Computed values

According to r²SCAN+rVV10, the reaction Si-Si + H2O → Si-OH + H-Si of one molecule with one Si-Si bond in a-Si:H with 10 at.% H (H$_{12}$Si$_{108}$ model) (at one 2.43 Å bond picked for a low transition state and for a low product, with the attacked Si bonded to 4 Si, and the leaving Si to 4 Si at angles of 62°, 91° and 119° to the bond, in the product) (remark: a learned potential made the glass) has a distance d between the Si at the site of attack and the leaving Si of 3.43 angstrom, a distance between the attacked Si and the O of the molecule of 1.68 angstrom, a r(O_mol···H_transferred) of 5.11 angstrom and an internuclear distance r from the migrating H to the leaving-group Si of 1.50 angstrom.
At the r²SCAN+rVV10 level, the reaction Si-Si + H2O → Si-OH + H-Si of one molecule with one Si-Si bond in amorphous SiC:H with a hydrogen content of 42 at.% (simulation cell Si$_{40}$C$_{44}$H$_{60}$) (at one 2.4 Å bond picked as typical, with the attacked Si bonded to 1 H, 1 C and 2 Si, and the leaving Si to 3 C and 1 Si at angles of 89°, 111° and 119° to the bond, with the molecule beside it, before it reacts) (remark: the glass is a bond-switching model) shows a distance d between the Si at the site of attack and the leaving Si of 2.40 angstrom, a distance between the attacked Si and the O of the molecule of 4.49 angstrom, a r(O_mol···H_transferred) of 0.97 angstrom and an internuclear distance r from the migrating H to the leaving-group Si of 4.66 angstrom.
According to r²SCAN+rVV10, the reaction Si-Si + HF → Si-F + H-Si of one molecule with one Si-Si bond in amorphous Si$_{44}$O$_{66}$ (SiOₓ, x = 1.5) (at one 2.34 Å bond picked as typical, with the attacked Si bonded to 2 O and 2 Si, and the leaving Si to 4 Si at angles of 96°, 97° and 104° to the bond, with the molecule beside it, before it reacts) (remark: the glass is a bond-switching model) has a distance d between the Si at the site of attack and the leaving Si of 2.34 angstrom, a distance between the attacked Si and the F of the molecule of 2.93 angstrom, a r(F_mol···H_transferred) of 1.00 angstrom and an internuclear distance r from the migrating H to the leaving-group Si of 3.06 angstrom.